r²SCAN run on tantalum pentoxide(0 0 1) surface (I4₁/amd), on: cation finished: cation-site NH₃ adsorption energy = -1.17 eV
r²SCAN run on LaTa7O19 (P-6c2), (0001) surface finished: cation-site NH₃ adsorption energy = -2.24 eV